Calculations on an OH surface species on tetragonal MoSi₂(110) with Mo and Si in the outermost layer with rev-vdW-DF2 yield a shortest O–Si bond length between adsorbate and surface of 1.79 Å, a shortest O–Mo bond length between adsorbate and surface of 2.34 Å and a d(O–H) in the adsorbate of 0.98 Å.